Computed values

At the r²SCAN+rVV10 level, an F atom (bonded to Ta of the surface; one of 2 alike) of reacted XeF2 (split into Xe (on Ta) and 2 × F (on Ta)) on bare cubic TaN(100), distorted (coverage 0.65 per nm²) (remark: the thin slab distorts; the surface is metastable, as it has a lower form; other products may be lower) shows a r(F_ads–Ta_surf) of 1.92 Å and a vertical offset Δz from the highest non-H atom of the pre-adsorption surface of 1.4 Å.